## tetragonal Al5P4Sb (100) in I-4, thickness t = 17.7 Å
GGA-PBEsol results
theoretical E_gap: 0.6 eV

## monoclinic Na4Ta3NbSe6Te2 in Cm
GGA-PBEsol results
formation energy per atom: -0.9 eV per atom

## tetragonal V3Pd2 in I4/mmm, neutral point defect C_i, cell size N_atoms = 25
OFR2 results
DOS within ~0.4 eV of EF: 0.874 states/eV per atom

## rhombohedral LaY4Se5 (11-20) in R-3m, thickness t = 6.1 Å
HSE results
theoretical E_gap: 0.0 eV

## NiCuF6 in R-3, (11-20) surface, 12.2 Å film
HSE results
remark: doubtful
magnetization M: 0.2 μB per atom

## tetragonal Zn2SnSiAs4 in I-42m
GGA-PBEsol results
remark: without LO-TO splitting
ω_max(Γ): 401 cm-1

## Hf2CrIn in P4/mmm
PET-OMat-S (machine-learned potential) results
formation energy per atom: -0.1 eV per atom

## 6H-Ba4Ta2O9 in P63/m
SCAN results
remark: doubtful: it includes the strain energy of another functional's geometry
formation energy per atom: -3.3 eV per atom

## rhombohedral LaBiPbSnO6 in R3
MACE-MPA-0 (machine-learned potential) results
formation energy per atom: -2.0 eV per atom

## BaBOF3 in P21/c, Cl substituting for F (site 1 of 3), 1 in 24
GGA-PBEsol results
substitution energy E_sub: 3.0 eV

## orthorhombic Zr3Ti2N5 in Immm
PET-MAD-S 1.6 (machine-learned potential) results
modulus of rigidity (Hill average): 138.4 GPa
Young's modulus E in the Hill approximation: 344.6 GPa
ν (Hill average): 0.245
longitudinal sound velocity vl (polycrystalline): 7.918 km s⁻¹
polycrystalline shear wave velocity: 4.602 km s⁻¹
ΘD (elastic): 680.1 K

## orthorhombic Li2MnSiO4 in Pmn21, point defect Cu_Mn, 1 out of 4
vdW-DF-cx results
remark: doubtful: the moment doesn't fit the electron count, so bands are partly filled on this k-mesh
total spin moment ms of the cell: 14.66 μ_B
largest local spin magnetic moment μ_spin: 4.338 μ_B